r²SCAN+rVV10 gives Cu2BeGeSe4 (space group I-4) a density of 5.45 g cm⁻³, an energy above the convex hull of competing phases of 7 meV per atom and an atomization energy per atom of 3.83 eV per atom. DFT-r2SCAN predicts that Mg3Au2Al5 (space group C2/m) has a density of 5.51 g cm⁻³ and an energy above the convex hull of competing phases of 20 meV per atom. r²SCAN+U gives V3O5 (space group Cc) a density of 4.69 g cm⁻³ and an energy above the convex hull of competing phases of -9 meV per atom. In the lab, V3O5 (P2/c) shows a density of 4.73 g/cm³. DFT-PBEsol predicts that W2AlB2 (space group Cmmm) has a density of 12.56 g cm⁻³, an energy above the convex hull of competing phases of 52 meV per atom and a Fermi-level density of states of 0.33 per eV per atom. DFT-r2SCAN predicts that Ca3Ga3As4 (space group P2/m) has a density of 4.38 g cm⁻³, an energy above the convex hull of competing phases of 21 meV per atom and an atomization energy per atom of 3.56 eV per atom. DFT-r2SCAN predicts that Sc4Fe7Si (space group P-3m1) has a density of 5.67 g cm⁻³, an energy above the convex hull of competing phases of 14 meV per atom, an atomization energy per atom of 4.74 eV per atom and a Fermi-level density of states of 0.51 per eV per atom. r²SCAN+rVV10 predicts that Ag2InSbO6 (space group P2/m) has a density of 7.06 g cm⁻³, an energy above the convex hull of competing phases of 60 meV per atom and an atomization energy per atom of 3.98 eV per atom. DFT-r2SCAN gives LaAu2InO4 (space group R3) a density of 9.03 g cm⁻³, an energy above the convex hull of competing phases of 100 meV per atom and an atomization energy per atom of 4.81 eV per atom.